Formula, System, Method, Remark, Log10 of the uptake rate on Mo(110) over that on aminated cristobalite (250 °C), Log10 of the uptake rate on Mo(110) over that on aminated cristobalite (400 °C), Log10 of the uptake rate on Mo(110) over that on aminated cristobalite (550 °C)
bare Mo(110) versus α-cristobalite SiO2(101) with 4.9 NH2 per nm², "initial uptake of MoCl5 after the inhibitor (dimethylamino)trimethylsilane (100 Pa; a full layer wherever it stays), P_prec = 10 Pa", transition-state theory on optB88-vdW//r2SCAN+rVV10 (no better than guessing on published processes), "r2SCAN+rVV10 missed its lab check on sticking probabilities; first steps on ideal surfaces, not a film's selectivity; the slab has a lower form; this approach missed its lab check on selectivity; uptake on Mo(110) may be too high", 0.0, 0.0, 0.1